DFT results

PBEsol ΔSCF on r²SCAN geometries gives N on O's site next to Ti on In's site in bixbyite In2O3 (Ia-3) (charge +2, on the In site with 6 O at 2.13 to 2.23 Å, atom: Ti with 1 N at 1.93 Å and 5 O at 1.98 to 2.06 Å, part of the defect) (remark: such values missed their lab check, which had only other elements) a core-level Ti 2p binding-energy shift (relative to Ti on In's site at charge +1) of -0.30 eV.
r²SCAN ΔSCF predicts that a Ti atom (bonded to 3 N at 2.07 to 2.11 Å and 1 O at 2.15 Å; 4.1 Å from the defect's centre; in the electrode's outer plane that the polarization points away from) at F on O's site (1.4 Å outside the electrode's outer plane that the polarization points away from) in a stack of orthorhombic Hf0.5Zr0.5O2 between TiN(111) electrodes (remark: atoms' shifts narrowly missed their lab check; one small model of the interface; atoms move off their sites; the stack's own moments are left out) has a core-level Ti 2p binding-energy shift (relative to the same atom without the defect) of -0.18 eV.
HSE06 ΔSCF on r²SCAN geometries gives substitutional hafnium on the zirconium site complexed with substitutional titanium on the zirconium site (Hf_Zr–Ti_Zr) in monoclinic ZrO2 (charge 0, atom: Ti with 7 O at 1.88 to 2.34 Å, part of the defect) (remark: such values missed their lab check, which had only other elements) a core-level Ti 2p binding-energy shift (relative to Ti on Zr's site at charge 0) of 0.00 eV.